Q: What does MS-B86bl give for AuMgBa₆ (I4/mmm)?
A: The density of states within about 0.2 eV of the Fermi level is 1.169 states/eV per atom.